Computed values

amorphous La59Ti28Al8Hf5 oxide | r²SCAN+rVV10 (remark: a learned potential made the glass) | density ρ 5.704 g/cm³ | modulus of elasticity 90.8 GPa | average cation coordination number 6.33 | mean bond length 2.306 Å | formation energy per atom -3.62 eV per atom
amorphous Si0.67Al0.33O0.63N0.8 | DFT (r2SCAN) (remark: a learned potential made the glass) | zero-frequency dielectric constant 7.94
amorphous Ge31Se15S54 (at.%) | DFT (r2SCAN) (remark: a learned potential made the glass) | zero-frequency dielectric constant 6.55
amorphous SiO0.84N0.77 | r²SCAN with HSE06's shift (remark: a learned potential made the glass) | computed E_g (Tauc) 5.11 eV | refractive index at 633 nm 1.772
amorphous Ga20As44Se36 (at.%) | r²SCAN with HSE06's shift (remark: a learned potential made the glass) | refractive index at 1550 nm 3.150
amorphous (HfO2)0.847(Y2O3)0.058(TiO2)0.095 | r²SCAN+rVV10 (remark: a learned potential made the glass) | density ρ 8.554 g/cm³ | modulus of elasticity 126 GPa | average cation coordination number 6.34 | mean bond length 2.114 Å | formation energy per atom -3.70 eV per atom
amorphous Ge15Te44Se41 (at.%) | r²SCAN with HSE06's shift (remark: a learned potential made the glass) | refractive index at 1550 nm 3.576
amorphous (ZnO)0.575(In2O3)0.194(SiO2)0.175(Al2O3)0.056 | DFT (r2SCAN) (remark: a learned potential made the glass) | zero-frequency dielectric constant 12.1
amorphous Co83Cr5B12 (at.%) | DFT (r2SCAN) (remark: a learned potential made the glass) | density ρ 8.449 g/cm³ | ⟨CN⟩ 12.3 | mean bond length 2.456 Å | formation energy per atom 0.0917 eV per atom
amorphous Ge21Sb6Se73 | DFT (r2SCAN) (remark: a learned potential made the glass) | zero-frequency dielectric constant 9.75
amorphous (Ga2O3)0.524(In2O3)0.381(GeO2)0.095 | DFT (r2SCAN) (remark: a learned potential made the glass) | zero-frequency dielectric constant 13.6
amorphous (Al2O3)0.361(SiO2)0.639 | DFT (r2SCAN) (remark: a learned potential made the glass) | zero-frequency dielectric constant 6.16
amorphous Si0.36Sc0.28Al0.26Ti0.1O1.15N0.38 | DFT (r2SCAN) (remark: a learned potential made the glass) | formation energy per atom -2.701 eV per atom
amorphous Si0.93Zr0.07O0.18N1.21 | DFT (r2SCAN) (remark: a learned potential made the glass) | zero-frequency dielectric constant 8.71
amorphous Si12Te80Se8 | r²SCAN with HSE06's shift (remark: a learned potential made the glass) | refractive index at 1550 nm 4.262
amorphous Hf36Al28Zr23Sc13 oxide | r²SCAN+rVV10 (remark: a learned potential made the glass) | density ρ 6.484 g/cm³ | modulus of elasticity 152 GPa | average cation coordination number 5.94 | mean bond length 2.056 Å | formation energy per atom -3.59 eV per atom
amorphous Si26Te12Se62 (at.%) | DFT (r2SCAN) (remark: a learned potential made the glass) | zero-frequency dielectric constant 7.13
amorphous (In2O3)0.458(Ga2O3)0.208(SiO2)0.333 | r²SCAN+rVV10 (remark: a learned potential made the glass) | density ρ 5.547 g/cm³ | modulus of elasticity 101 GPa | average cation coordination number 5.04 | mean bond length 2.012 Å | formation energy per atom -2.10 eV per atom
amorphous (MgO)0.5(SiO2)0.413(Sc2O3)0.087 | hybrid DFT (HSE06) (remark: a learned potential made the glass) | computed bandgap with tail states 5.51 eV
amorphous (MgO)0.565(SiO2)0.387(Ta2O5)0.047 | DFT (r2SCAN) (remark: a learned potential made the glass) | formation energy per atom -2.933 eV per atom
amorphous (ZrO2)0.61(Ta2O5)0.22(HfO2)0.171 | DFT (r2SCAN) (remark: a learned potential made the glass) | zero-frequency dielectric constant 20.9
amorphous (Ta2O5)0.547(Al2O3)0.264(Bi2O3)0.075(TiO2)0.113 | DFT (r2SCAN) (remark: a learned potential made the glass) | zero-frequency dielectric constant 17.3
amorphous (Ta2O5)0.274(HfO2)0.519(Al2O3)0.207 | DFT (r2SCAN) (remark: a learned potential made the glass) | zero-frequency dielectric constant 15.8
amorphous C31N28Si24H17 at 2.138 g/cm³ | DFT (r2SCAN) (remark: a learned potential made the glass) | zero-frequency dielectric constant 7.76